* Al4N3P in R3m, No. 160: PBEsol elastic Debye temperature 681.6 K
* Ti2Au2AlGa in P-4m2, No. 115: HSEsol+SOC elastic Debye temperature 339.0 K
* Cs5AuO2Se in P4/mmm, No. 123: PBEsol elastic Debye temperature 130.3 K
* Sc6Co2Ru3 in Immm, No. 71: PBEsol elastic Debye temperature 349.9 K
* B4NP2As in Pmm2, No. 25: GFN1-xTB (tight binding) elastic Debye temperature 886.9 K
* Sr4CaS5 in I4/mmm, No. 139: PBEsol elastic Debye temperature 353.8 K
* B2PN in I-42d, No. 122: HSE06 elastic Debye temperature 1379 K
* CrMnAl in I4mm, No. 107: PBEsol elastic Debye temperature 684.6 K